| Formula | System | Theory | Remark | Result |
|---|---|---|---|---|
| a free-standing (101) film of 6 cation layers cut from rutile (P42/mnm) TiO2 | 2×1 cell, with 2 HF taken up on each face per 50 Å² cell | r²SCAN on r²SCAN+rVV10 geometries | not checked against measurements; these methods wrongly put other TiO2 phases below rutile | relative energy (bulk P42/mnm rutile plus free HF at 0 K taken as zero) 1.1 meV per cation |
| interface-adjacent O vacancy in the Al2O3/4H-SiC(0001) heterostructure | interface 1, 4H-SiC (0001) (Si face)/amorphous Al2O3, d = 5.4 Å into the Al2O3, site bonded to 3 Al atoms | HISS | one site in one model; includes a wider rearrangement of the stack; a lower structure may be missing; the same calculation in HSE06 missed its lab check | ε(+2/0) − E_VBM, 4H-SiC 0.80 eV |
| Mn single atom + 2 V_Se2 (adjacent columns) in free-standing 1H-WSe2 monolayer | - | HSE06+rVV10 on r²SCAN+rVV10 geometries | the same calculation in r2SCAN+rVV10 missed its lab check | binding strength at the deepest site, measured from the isolated atom (positive if bound) 3.08 eV; saddle-point energy for passing through, measured from the free-atom limit -1.29 eV; lowest-energy-site energy with respect to an adatom on the pristine monolayer -2.81 eV; saddle-point energy for permeation through the sheet, relative to an adatom on the pristine sheet -1.02 eV |
| single Zr atom on freestanding pristine monolayer 1H-MoSe2 | - | r²SCAN+rVV10 | this method missed its lab check; a lower state that displaces an atom of the sheet isn't counted | binding strength at the deepest site, measured from the isolated atom (positive if bound) 3.12 eV; ΔE at the most stable site vs. bulk Zr 2.84 eV |
| wurtzite GaN doped with 41.7% Sc on the cation sites | (0001) epitaxial film, 0% biaxial strain, alloy modeled by one Ga28Sc20N48 SQS | r²SCAN+rVV10 | - | cell volume divided by the number of cation sites 24.93 Å3; c/a 1.555; ⟨u⟩ 0.3897; mean biaxial stress (tension positive) 0.0 GPa |
| α-cristobalite SiO2(101) surface with 4.9 single silanols/nm² | etch step (*O)2SiF2 + H2O(g) + H2O(g) → (*O)SiF2(OH) + *OH + H2O(g) (H2O breaking the Si-O back bond, with a second H2O as the proton's relay; once the site has reacted with 1 HF), supercell cross-section 1.63 nm² | r²SCAN+rVV10 | the saddle covers only a later part of the step; the saddle covers only part of the step | zero-point energy term ΔZPE in the reaction barrier from the adsorbed state -0.06 eV; zero-point vibrational energy (ZPVE) contribution to the transition state energy relative to isolated reactants 0.16 eV |
| parallel H-MoTe2 homobilayer along the lateral displacement pathway from AbA BcB to AbA CaC | εxx = εyy = -4%, atomic planes listed from the bottom, A/B/C for anions and a/b/c for cations | rev-vdW-DF2 | not checked against measurements; sensitive to the choice of valence shells | shear domain wall energy γDW from the Frenkel-Kontorova model 0.973 eV/nm; tensile domain-wall energy per unit length in the FK model 1.538 eV/nm; FK-model width of a tensile domain boundary 6.34 nm |
| gas-phase dissociative ionization e⁻ + Mo(EtCp)(CO)(NO) → Mo(CO)(NO) + EtCp⁺ + 2 e⁻ | - | B2GP-PLYP-D3(BJ)//ωB97X-D3(BJ) | not checked against measurements; the double hybrid and the other functionals disagree; a ground state's spin is unsure; spin-contaminated | thermochemical threshold at 0 K 13.50 eV |